Simulation summary

| Compound | Symmetry | System | Theory | Remark | Result |
|---|---|---|---|---|---|
| β-gallia | C2/m, no. 12 | Al-Ca pair (Al(Ga)–Ca(Ga)), charge 0, spin 1/2, on the Ga site with 6 O at a mean 2.00 Å and the Ga site with 6 O at a mean 2.00 Å, about C1 symmetry, nucleus: O with 1 Ga at 1.92 Å, 1 Al at 1.96 Å and 1 Ca at 2.32 Å, with the most spin | HSE | - | ¹⁷O principal hyperfine coupling constant (smallest in magnitude) 71.8 MHz; intermediate-magnitude principal value of the ¹⁷O hyperfine tensor 74.3 MHz; ¹⁷O HFC principal value Aii (greatest in magnitude) -301 MHz; core correction A1c to the ¹⁷O Fermi-contact hyperfine coupling 105 MHz |
| CH3 adsorbed on Si-terminated IrSi(011) (axes b < a < c) precovered with 8.9 CH3 per nm² | - | slab cell with a surface area of 1.57 nm² | rev-vdW-DF2 | this method missed its lab check on clean surfaces; the layer has a lower arrangement that the search missed | E_ads (negative if bound) -1.47 eV; weakening of adsorption relative to the clean surface (positive if weaker) 1.23 eV |
| cubic ordered In0.25Al0.75As | P-43m, no. 215 | C at the In position, alloy with ordered site occupancies | DD-RSH-CAM | this method missed its lab check on levels | zero-phonon line for hole capture in charge state 0 1.42 eV; relaxation energy for hole capture in charge state 0 0.21 eV; mean phonon energy of the q → q + 1 hole-capture transition with q = 0 32 meV; lower limit of the Huang-Rhys parameter for hole capture at q = 0 6.7; classical energy barrier for hole capture by multiphonon emission at charge 0 1.69 eV; emission peak energy for radiative hole capture in charge state 0 1.20 eV |
| bare rutile SnO2(110) | - | ordered monolayer of the carboxylic acid C9H18O2 (R-COOH → RCOO* + H*, R = octyl, H* on a surface anion), 4.66 molecules per nm², 2 per cell | rev-vdW-DF2 | this kind of calculation missed its lab check; sensitive to the slab's thickness; such tilts were far too large; not every molecule is bonded to the surface; protons moved, so the layer isn't quite the equation's product | avg. tail tilt vs. surface normal 39 deg |
| the reaction MoCl5(g) + 5/2 CH3OH(g) → Mo(s) + 5/2 HCHO(g) + 5 HCl(g) | - | - | optB88-vdW//rev-vdW-DF2 | this method missed its lab check, putting depositions too far uphill | ZPE-uncorrected reaction energy (electronic energies only) 3.81 eV; thermodynamic driving force as ΔG of reaction at 200 °C, each gas at 1 bar 0.66 eV; thermodynamic driving force as ΔG of reaction at 300 °C, each gas at 1 bar 0.14 eV; thermodynamic driving force as ΔG of reaction at 400 °C, each gas at 1 bar -0.38 eV |
| Ga adatom on free-standing 1H-MoTe2 monolayer with a Mo monovacancy | - | - | HSE06+rVV10 on r2SCAN+rVV10 geometries | not checked against measurements; a trap on the path costs more to leave; the highest hop lies on one face, not in the crossing; assumes that the spin changes freely; leaving the opening costs more | out-of-plane migration barrier through the layer from the landing site 0.30 eV |
| amorphous oxide of In and Ga in the atomic ratio 2:1 | - | In atom (bonded to 5 O at 2.05 to 2.31 Å), quenched, defect-free, sample ID 3 | r²SCAN | such values missed their lab check, which had only other elements; a learned potential made the glass | quadrupole coupling constant C_Q of ¹¹⁵In 124 MHz; ηQ 0.82 |
| bare (1-102)-oriented α-Al2O3 substrate | - | ordered monolayer of the phosphonic acid C4H11O3P (R-PO(OH)2 → RPO3H* + H*, R = butyl, H* on a surface anion) | r2SCAN+rVV10 on rev-vdW-DF2 geometries | not checked against measurements; a small difference, which magnifies errors; at one density or more, protons moved, so the layer isn't quite the equation's product | grafting energy per additional molecule between grafting densities of 2.74 and 4.11 nm⁻² (negative = favourable) -4.5 eV |
| amorphous Hf2Si2O5N2 | - | one H2 molecule, at one cell's lowest site, centred 2.58 Å from the nearest atom of the undisturbed glass, closest contact H to O 2.39 Å, at rest | r2SCAN+rVV10 | a learned potential made the glass | net molecular charge (Bader) 0.00 e; internuclear distance of the molecule's bond 0.745 Å; maximum host-atom displacement 0.11 Å; strain energy of the glass network 0.02 eV |
| Si on Ga's site with added H near the interface of Al2O3 on GaN(0001) | - | Al2O3/GaN interface 1, gallium-polar (0001) orientation of the GaN, 6.1 Å into the GaN | HISS | one site in one model; shallow levels aren't counted; the passivant doesn't stay bonded at the defect | equilibrium charge state with EF = E_VBM of GaN 2 e; thermodynamically stable charge state at EF = E_CBM in GaN 0.00 e |
| hexagonal Hf (hafnium) | P63/mmc, no. 194 | Pd diffusing by the vacancy mechanism, substituting for Hf, as a complex with a vacant Hf site | PBEsol on r2SCAN geometries | not checked against measurements | in-plane migration barrier, (001) plane 0.77 eV; upper-bound activation energy for migration in three dimensions 0.85 eV; energy of the highest solute–vacancy exchange transition state above the lowest-energy solute–vacancy pair 0.77 eV; binding energy of the solute–vacancy pair (positive values mean binding) 0.06 eV |
| tetragonal ordered In0.5Al0.5P | P-4m2, no. 115 | Rh at the In position, each chemical potential set to the energy per atom of the pure element | HSE | a hybrid suits this metal reservoir poorly; not checked against measurements | defect formation energy at the valence band maximum (q = -2) 4.38 eV |